L12 Rh₃V by WC => density of states N(E) averaged over approximately E_F ± 0.4 eV 0.756 states/eV per atom
TaNb6In in Pm-3 by HSE06 hybrid DFT => density of states N(E) averaged over approximately E_F ± 0.4 eV 0.753 states/eV per atom
V₃Ni₂Ir intermetallic in C2/m by GGA-PBEsol => density of states N(E) averaged over approximately E_F ± 0.4 eV 0.885 states/eV per atom, mixing enthalpy with respect to P4/mmm VIr and P4/mmm VNi -26.88 meV/atom
CoNiGe in Pmc21, neutral Ni-on-Ge antisite (next to 3 Co and 7 Ni), 24-atom cell by r2SCAN meta-GGA => density of states N(E) averaged over approximately E_F ± 0.4 eV 0.683 states/eV per atom, spin polarization near the Fermi level -39.59 %, total magnetization of the cell 9.995 Bohr magnetons, largest on-site spin moment 1.448 Bohr magnetons
ScCu3Ga2 in P63/mmc by GGA-PBEsol => density of states N(E) averaged over approximately E_F ± 0.4 eV 0.377 states/eV per atom, arithmetic mean of the Voigt and Reuss shear moduli 54.55 GPa, Hill Young's modulus E_H 142.2 GPa, elastic stiffness coefficient c11 208.9 GPa, elastic stiffness coefficient c12 103.2 GPa, elastic stiffness coefficient c13 71.63 GPa
Mo₃ZrS₇Te in P3m1, neutral S-site vacancy (VS) (site 6 of 7), 36-atom cell by TASK => density of states N(E) averaged over approximately E_F ± 0.4 eV 0.217 states/eV per atom
Sr₂Zn₅Sn₃ intermetallic in P4mm, neutral Sn-site vacancy (VSn) (site 2 of 3), 30-atom cell by r2SCAN+D3(BJ) => density of states N(E) averaged over approximately E_F ± 0.4 eV 0.305 states/eV per atom
WMo₃Fe₈ intermetallic in P3m1, neutral Fe-site vacancy (VFe) (site 1 of 4), 36-atom cell by GGA-PBEsol (remark: doubtful) => density of states N(E) averaged over approximately E_F ± 0.4 eV 1.218 states/eV per atom, spin polarization near the Fermi level 10.44 %, largest on-site spin moment 1.515 Bohr magnetons
zirconium niobium carbide (Zr₅NbC₆) in C2/m by HSE06 hybrid DFT => density of states N(E) averaged over approximately E_F ± 0.4 eV 0.145 states/eV per atom
zirconium niobium boride (ZrNbB₂) in Amm2 by r2SCAN meta-GGA => density of states N(E) averaged over approximately E_F ± 0.4 eV 0.377 states/eV per atom
zirconium molybdenum boride (ZrMo₂B₄) in C2/m, W substitutional on Mo (WMo), 1 in 10 by rev-vdW-DF2 => density of states N(E) averaged over approximately E_F ± 0.4 eV 0.363 states/eV per atom
MoNi₇ intermetallic in Amm2 by N12 => density of states N(E) averaged over approximately E_F ± 0.4 eV 1.393 states/eV per atom